Simulation summary

Q: What does PBEsol on HSE06 geometries give for a missing Ga atom paired with substitutional Sn on the Ga site in hexagonal GaN (charge 0, spin 1, about Cs symmetry, nucleus: Ga with 4 N at 1.93 to 1.95 Å, 1.93 Å from the atom with the most spin, mean of 2 alike)?
A: The quadrupole coupling eQVzz/h of ⁶⁹Ga is 10.7 MHz and the net spin on the atom (in its Voronoi cell) is -0.001 electrons.